Simulation summary

Calculations on Al1 Co2 Ni1 (P4/mmm) (P = 6 GPa) with r2SCAN meta-GGA yield a theoretical energy band gap of 0.00 eV.
With PET-OMAD-S (machine-learned potential), we obtain for half-Heusler ZrPtSn ([001] axis strained uniaxially by +1.5%) a volume per atom of 21.3 A^3/atom.